Simulation summary

Cd$_2$HfSiO$_6$ (#8) was studied in MACE-MPA-0 (machine-learned potential), where its mean atomic volume equals 11.5 Å3/atom.
Within SevenNet-0 (machine-learned potential), HfTi2N3 (R32) is found to have a mean atomic volume of 10.6 Å3/atom.